Computed values

Q: What does DFT (PBEsol) give for the calcium magnesium fluoride CaMgF4 [#109]?
A: The average volume per atom is 13.3 Å³/atom.